First-principles data

We ran MACE-MPA-0+D3(BJ) (machine-learned potential) on ScInNb2S8 (P2) and found that its formation energy per atom is -0.99 eV atom⁻¹.